BN (space group F-43m), Sn on B's site / DFT-HSE06 (remark: a lower state may be missing; a further charge may be stable; this method missed its lab check) / highest stable charge: 1 e / lowest stable charge: 0.00 e